Simulation summary

Task: estimate the r2SCAN+rVV10 result for the reaction O-H* + FeCp2 → O-Fe(C5H5)* + CpH (first ligand exchange) on hydroxylated α-cristobalite SiO2(101) with 4.9 single silanols per nm² (1.63 nm² supercell).
Answer: Fe-O internuclear distance across the new bond in the optimized product structure 1.84 Å